Computed values

Formula, System, Functional, Remark, Result
amorphous In-Ga oxide (In:Ga = 1:5), "O atom (bonded to 1 In and 2 Ga; 1.79 Å from the defect) at interstitial H (charge -1; as a hydroxyl; nearest metals Ga at 2.4 Å, In at 2.6 Å, Ga at 2.7 Å, Ga at 2.9 Å and Ga at 2.9 Å)", HSE06 on r2SCAN geometries, "such values missed their lab check; a learned potential made the glass; metals trap two of the electrons, and in HSE06 such forms are almost never as stable as charge +1", nuclear quadrupole coupling constant C_Q of ¹⁷O -3.78 MHz
amorphous In-Ga oxide (In:Ga = 1:2), "O atom (bonded to 2 In and 1 Ga; 3.61 Å from the defect) at interstitial H (charge -1; as a hydroxyl; nearest metals Ga at 2.5 Å, Ga at 2.6 Å, In at 2.8 Å, In at 3.0 Å and In at 3.1 Å)", r²SCAN, "such values missed their lab check; a learned potential made the glass; metals trap two of the electrons, and in HSE06 such forms are almost never as stable as charge +1; includes a lasting rearrangement of the glass", nuclear quadrupole coupling constant C_Q of ¹⁷O 6.11 MHz; η (EFG) 0.51
a-InZnO (In:Zn = 1:3), "O atom (bonded to 1 In and 4 Zn; 3.24 Å from the defect) at an O vacancy with one H 2.4 Å away (charge -1; as H on metal; the missing O was bonded to 1 In and 3 Zn; the metals nearest to the vacant site are In at 1.7 Å, Zn at 1.8 Å, Zn at 2.0 Å, Zn at 2.3 Å and In at 3.3 Å)", LAK on r2SCAN geometries, "such values missed their lab check; a learned potential made the glass; it may ionize in a larger cell; metals trap two of the electrons, and in HSE06 such forms are almost never as stable as charge +1", nuclear quadrupole coupling constant C_Q of ¹⁷O 2.31 MHz
In₂O₃ with an amorphous structure, "O atom (bonded to 3 In at 1.99 to 2.11 Å), defect-free quenched configuration #7", LAK on r2SCAN geometries, such values missed their lab check; a learned potential made the glass, nuclear quadrupole coupling constant C_Q of ¹⁷O 5.20 MHz
amorphous Ga-Zn oxide (Ga:Zn = 1:2), "O atom (bonded to 2 Ga and 1 Zn at 1.83 to 2.03 Å) (the higher in coupling of 2 such), defect-free, quenched sample 6", r2SCAN with semicore states, such values missed their lab check; a learned potential made the glass, nuclear quadrupole coupling constant C_Q of ¹⁷O 5.98 MHz
amorphous In-Ga oxide (In:Ga = 2:1), "O atom (bonded to 2 In and 1 Ga; 3.06 Å from the defect) at interstitial H (charge +1; as a hydroxyl; nearest metals Ga at 2.5 Å, In at 2.7 Å, In at 2.8 Å, Ga at 3.1 Å and In at 3.1 Å)", LAK on r2SCAN geometries, such values missed their lab check; a learned potential made the glass; includes a lasting rearrangement of the glass, nuclear quadrupole coupling constant C_Q of ¹⁷O 4.28 MHz
amorphous In-Ga-Zn oxide (In:Ga:Zn = 3:1:1), "O atom (bonded to 1 In and 2 Ga; 2.57 Å from the defect) at interstitial H (charge -1; as a hydroxyl; nearest metals Ga at 2.5 Å, In at 2.6 Å, In at 2.7 Å, Zn at 2.8 Å and In at 2.8 Å)", LAK on r2SCAN geometries, "such values missed their lab check; a learned potential made the glass; it may ionize in a larger cell; metals trap two of the electrons, and in HSE06 such forms are almost never as stable as charge +1", nuclear quadrupole coupling constant C_Q of ¹⁷O 4.32 MHz
amorphous 3:2:1 indium-gallium-zinc oxide, "O atom (bonded to 3 In and 1 Zn; 3.31 Å from the defect) at interstitial H (charge -1; as H on metal; nearest metals Zn at 1.6 Å, In at 1.9 Å, In at 2.8 Å, Ga at 3.1 Å and In at 3.4 Å)", LAK on r2SCAN geometries, such values missed their lab check; a learned potential made the glass; usually not the lowest form at this charge; includes a lasting rearrangement of the glass, nuclear quadrupole coupling constant C_Q of ¹⁷O 2.07 MHz
amorphous 1:4:1 indium-gallium-zinc oxide, "O atom (bonded to 1 In and 2 Ga; 3.15 Å from the defect) at an O vacancy holding two H (charge +2; as one H on metal and a hydroxyl; the missing O was bonded to 2 Ga and 1 Zn; nearest metals Ga at 1.8 Å, Ga at 1.9 Å, Zn at 2.6 Å, Ga at 2.9 Å and Ga at 3.7 Å)", LAK on r2SCAN geometries, such values missed their lab check; a learned potential made the glass, nuclear quadrupole coupling constant C_Q of ¹⁷O 3.90 MHz
amorphous 10:1:1 indium-gallium-zinc oxide, "O atom (bonded to 4 In; 3.35 Å from the defect) at an O vacancy (charge +2; the missing O was bonded to 4 In; nearest metals In at 2.1 Å, In at 2.2 Å, In at 2.5 Å, In at 2.7 Å and In at 3.0 Å)", r²SCAN, such values missed their lab check; a learned potential made the glass; includes a lasting rearrangement of the glass, nuclear quadrupole coupling constant C_Q of ¹⁷O 2.01 MHz; η (EFG) 0.45
a-InZnO (In:Zn = 5:1), "O atom (bonded to 3 In and 1 Zn; 3.04 Å from the defect) at interstitial H (charge -1; as H on metal; nearest metals In at 1.7 Å, In at 1.8 Å, In at 2.7 Å, Zn at 3.4 Å and Zn at 3.6 Å)", HSE06 on r2SCAN geometries, such values missed their lab check; a learned potential made the glass; usually not the lowest form at this charge, nuclear quadrupole coupling constant C_Q of ¹⁷O -2.60 MHz
a-GaZnO (Ga:Zn = 5:1), "O atom (bonded to 2 Ga and 1 Zn; 2.71 Å from the defect) at an O vacancy holding one H (charge +1; as H on metal; the missing O was bonded to 3 Ga; nearest metals Ga at 1.6 Å, Ga at 1.9 Å, Ga at 2.3 Å, Ga at 3.2 Å and Ga at 3.6 Å)", r²SCAN, such values missed their lab check; a learned potential made the glass; includes a lasting rearrangement of the glass, nuclear quadrupole coupling constant C_Q of ¹⁷O 6.11 MHz; η (EFG) 0.16
amorphous In-Ga-Zn oxide (In:Ga:Zn = 5:1:6), "O atom (bonded to 2 In and 1 Zn; 3.00 Å from the defect) at interstitial H (charge -1; as a hydroxyl; nearest metals Zn at 2.6 Å, In at 2.7 Å, Ga at 2.8 Å, Zn at 2.8 Å and In at 2.8 Å)", HSE06 on r2SCAN geometries, "such values missed their lab check; a learned potential made the glass; it may ionize in a larger cell; metals trap two of the electrons, and in HSE06 such forms are almost never as stable as charge +1", nuclear quadrupole coupling constant C_Q of ¹⁷O 3.21 MHz
a-InZnO (In:Zn = 1:5), "O atom (bonded to 4 Zn; 3.52 Å from the defect) at an O vacancy with one H 2.7 Å away (charge -1; as H on metal; the missing O was bonded to 4 Zn; the metals nearest to the vacant site are Zn at 1.6 Å, Zn at 1.7 Å, Zn at 1.7 Å, Zn at 2.8 Å and Zn at 3.1 Å)", r²SCAN, "such values missed their lab check; a learned potential made the glass; metals trap two of the electrons, and in HSE06 such forms are almost never as stable as charge +1", nuclear quadrupole coupling constant C_Q of ¹⁷O 1.44 MHz; η (EFG) 0.71
amorphous In-Ga-Zn oxide (In:Ga:Zn = 2:3:1), "O atom (bonded to 3 In and 1 Zn at 2.13 to 2.23 Å), defect-free, quenched sample 5", r2SCAN with semicore states, such values missed their lab check; a learned potential made the glass, nuclear quadrupole coupling constant C_Q of ¹⁷O 2.67 MHz
Ga₂O₃ with an amorphous structure, "O atom (bonded to 3 Ga; 3.65 Å from the defect) at interstitial H (charge -1; as a hydroxyl; nearest metals Ga at 2.5 Å, Ga at 2.5 Å, Ga at 2.7 Å, Ga at 3.2 Å and Ga at 3.2 Å)", HSE06 on r2SCAN geometries, such values missed their lab check; a learned potential made the glass; metals trap two of the electrons, nuclear quadrupole coupling constant C_Q of ¹⁷O 5.38 MHz
amorphous Ga-Zn oxide (Ga:Zn = 2:1), "O atom (bonded to 1 Ga and 3 Zn; 3.44 Å from the defect) at interstitial H (charge -1; as a hydroxyl; nearest metals Ga at 2.4 Å, Zn at 2.5 Å, Zn at 3.1 Å, Ga at 3.1 Å and Zn at 3.2 Å)", LAK on r2SCAN geometries, such values missed their lab check; a learned potential made the glass; it may ionize in a larger cell; metals trap two of the electrons, nuclear quadrupole coupling constant C_Q of ¹⁷O -2.25 MHz
amorphous In-Ga-Zn oxide (In:Ga:Zn = 1:3:2), "O atom (bonded to 1 In, 2 Ga and 1 Zn; 2.70 Å from the defect) at an O vacancy (charge 0; the missing O was bonded to 1 In and 2 Ga; nearest metals Ga at 1.6 Å, Ga at 1.8 Å, In at 2.5 Å, Ga at 3.0 Å and Zn at 3.2 Å)", r²SCAN, such values missed their lab check; a learned potential made the glass, nuclear quadrupole coupling constant C_Q of ¹⁷O -2.82 MHz; η (EFG) 0.56
amorphous 1:2:1 indium-gallium-zinc oxide, "O atom (bonded to 1 In, 1 Ga and 2 Zn; 3.78 Å from the defect) at an O vacancy with one H 3.3 Å away (charge -1; as H on metal; the missing O was bonded to 2 Ga and 1 Zn; the metals nearest to the vacant site are In at 1.5 Å, Ga at 1.8 Å, Zn at 2.1 Å, In at 3.2 Å and Ga at 3.3 Å)", LAK on r2SCAN geometries, "such values missed their lab check; a learned potential made the glass; metals trap two of the electrons, and in HSE06 such forms are almost never as stable as charge +1; the sign means little, as η is near 1", nuclear quadrupole coupling constant C_Q of ¹⁷O -2.28 MHz
a-InZnO (In:Zn = 2:1), "O atom (bonded to 3 In and 1 Zn at 1.96 to 2.44 Å), defect-free quenched configuration #3", LAK on r2SCAN geometries, "such values missed their lab check; a learned potential made the glass; the sign means little, as η is near 1", nuclear quadrupole coupling constant C_Q of ¹⁷O -3.00 MHz
amorphous 1:3:6 indium-gallium-zinc oxide, "O atom (bonded to 1 In, 2 Ga and 1 Zn; 3.54 Å from the defect) at interstitial H (charge -1; as H on metal; nearest metals Zn at 1.6 Å, Zn at 1.8 Å, Ga at 2.5 Å, Zn at 3.1 Å and In at 3.2 Å)", HSE06 on r2SCAN geometries, such values missed their lab check; a learned potential made the glass; usually not the lowest form at this charge, nuclear quadrupole coupling constant C_Q of ¹⁷O -1.51 MHz
low-density amorphous InGaZnO₄ (4.75 g/cm³), "O atom (bonded to 2 In and 1 Zn; 3.82 Å from the defect) at interstitial H (charge -1; as a hydroxyl; nearest metals In at 2.5 Å, Zn at 2.7 Å, Zn at 2.7 Å, In at 3.6 Å and Ga at 3.6 Å)", LAK on r2SCAN geometries, "such values missed their lab check; a learned potential made the glass; metals trap two of the electrons, and in HSE06 such forms are almost never as stable as charge +1", nuclear quadrupole coupling constant C_Q of ¹⁷O 3.78 MHz
amorphous 2:1:3 indium-gallium-zinc oxide, "O atom (bonded to 2 In and 2 Zn at 1.98 to 2.13 Å), defect-free quenched configuration #6", r2SCAN with semicore states, such values missed their lab check; a learned potential made the glass, nuclear quadrupole coupling constant C_Q of ¹⁷O -2.92 MHz
amorphous 2:1:1 indium-gallium-zinc oxide, "O atom (bonded to 2 In and 2 Zn; 2.74 Å from the defect) at an O vacancy with one H 2.9 Å away (charge -1; as H on metal; the missing O was bonded to 2 In, 1 Ga and 1 Zn; the metals nearest to the vacant site are Ga at 1.6 Å, In at 1.9 Å, Zn at 2.3 Å, In at 2.3 Å and Zn at 3.0 Å)", r²SCAN, "such values missed their lab check; a learned potential made the glass; it may ionize in a larger cell; metals trap two of the electrons, and in HSE06 such forms are almost never as stable as charge +1", nuclear quadrupole coupling constant C_Q of ¹⁷O -1.51 MHz; η (EFG) 0.77